DFT results

In3B5As8 (space group Pm)
functional: PET-MAD-S 1.6 (machine-learned potential)
lowest optical-branch frequency at the BZ center (negative for an imaginary mode): 46.32 cm⁻¹

Ga4AsSb3 (space group Amm2)
functional: PET-OMAD-S (machine-learned potential)
lowest optical-branch frequency at the BZ center (negative for an imaginary mode): 39.77 cm⁻¹

ordered AlP0.5As0.5 (space group R3m, no. 160), (11-20) biaxial strain, ε = -1.2%
functional: GGA-PBEsol
lowest optical-branch frequency at the BZ center (negative for an imaginary mode): 81.41 cm⁻¹
average high-frequency dielectric constant: 8.865

strontium silver arsenide (SrAgAs) (space group P63/mmc, no. 194), ε_[1-100] = +1.2%, uniaxial
functional: DFT-LDA
lowest optical-branch frequency at the BZ center (negative for an imaginary mode): 44.82 cm⁻¹